DFT results

In experiments on Ni (Fm-3m), the bulk modulus is 177.3 GPa (293 K, unmagnetised, soft). hcp Ni (P63/mmc) was studied in DFT (PBEsol), where its bulk modulus equals 227 GPa.
MgMnRh2 (Fm-3m) was studied in DFT (PBEsol) (remark: not the ground state), where its bulk modulus equals 159 GPa.